Computed values

At the DFT-HSE06 level, a near-interface O vacancy in SiO₂/4H-SiC(1-100) (a-SiO₂ side, 2.6 Å from interface 2, site with 2 Si nearest neighbors) (remark: one site in one model; shallow levels aren't counted) shows a stable charge with the Fermi level at the VBM of 4H-SiC of 2 e and a stable charge with the Fermi level at the CBM of 4H-SiC of 0.00 e.
According to TASK, an O vacancy near the interface of Al2O3 on 4H-SiC(0001) (2.2 Å into the amorphous Al2O3 from interface 2, the C face, (000-1), of 4H-SiC against Al2O3, at a site bonded to 3 Al) (remark: one site in one model; shallow levels aren't counted; includes a wider rearrangement of the stack; a lower structure may be missing) has a stable charge with the Fermi level at the VBM of 4H-SiC of 2 e and a stable charge with the Fermi level at the CBM of 4H-SiC of 0.00 e.